{"formula": "Ni₂CaF₆", "sg": "#162", "xc": "r2SCAN+U and HSE06", "frequency of the strongest IR mode [cm-1]": 378, "integrated molar absorption coefficient of the strongest IR band [km/mol]": 1096, "total infrared intensity [km/mol]": 2040, "max. polar LO freq. [cm-1]": 525}
{"formula": "beta-TaON", "case": "temp. 300 K", "xc": "DFT (r2SCAN)", "lattice thermal conductivity along the a axis [W m-1 K-1]": 24, "κph ∥ b [W m-1 K-1]": 25, "c-axis lattice thermal conductivity [W m-1 K-1]": 24}
{"formula": "Hf₂CP", "sg": "#194", "xc": "DFT (r2SCAN)", "rate of change of the top mode's frequency with pressure [cm-1/GPa]": 3.5, "Grüneisen parameter of the highest-frequency mode": 1.26, "minimum mode Grüneisen parameter for frequencies at or above 50 cm-1": 1.14, "elastic bulk modulus [GPa]": 191}
{"formula": "AlCsF₄", "sg": "#189", "xc": "DFT (r2SCAN)", "powder SHG coefficient [pm/V]": 0.17, "maximum SHG coefficient d for parallel pump and harmonic polarizations [pm/V]": 0.24, "Miller's delta [pm/V]": 0.133}
{"formula": "ZrPbO₃", "sg": "#148", "case": "conduction electrons", "xc": "HSE06 with spin–orbit coupling", "Seebeck coefficient at 600 K and a carrier concentration of 1e+18 cm⁻³ [μV K⁻¹]": -749, "Seebeck coefficient at 600 K and a carrier concentration of 1e+19 cm⁻³ [μV K⁻¹]": -551, "Seebeck coefficient at 600 K and a carrier concentration of 1e+20 cm⁻³ [μV K⁻¹]": -353, "Seebeck coefficient at 600 K and a carrier concentration of 1e+21 cm⁻³ [μV K⁻¹]": -158}
{"formula": "Co₇Sc₄Ge₆", "sg": "#229", "xc": "DFT (r2SCAN)", "enthalpy of formation [eV/atom]": -0.54}
{"formula": "La2O(CN2)2", "sg": "C2/c", "xc": "DFT (r2SCAN)", "remark": "without LO-TO splitting", "ω_max(Γ) [cm-1]": 2048}
{"formula": "RbLuO2", "sg": "R-3m", "case": "at 300 K", "xc": "DFT (r2SCAN)", "lattice component of thermal conductivity (κl) [W m-1 K-1]": 9.2, "lattice thermal conductivity without isotope scattering [W m-1 K-1]": 9.3, "lattice thermal conductivity including grain-boundary scattering (100 nm grains) [W m-1 K-1]": 6.8, "lattice thermal diffusivity αL [mm²/s]": 4.2, "CV per unit volume [MJ/(m³ K)]": 2.22, "anharmonic phonon linewidth as a percentage of phonon frequency (weighted by heat capacity)": 1.8}